Computed values

Co4Pt4Ni [I4/mmm]
functional: PBEsol+SOC
density of states within about 0.2 eV of the Fermi energy: 1.013 states/eV per atom
maximum spin magnetic moment on a single atom: 1.771 μ_B
largest absolute orbital contribution to an atom's magnetic moment: 0.061 μ_B

MnScGe [P4/nmm], (001)-oriented surface, thickness t = 13.4 Å
functional: optB86b-vdW
density of states within about 0.2 eV of the Fermi energy: 0.557 states/eV per atom
electron spin polarization in an energy window around E<sub>F</sub>: -32.47 %
maximum spin magnetic moment on a single atom: 2.026 μ_B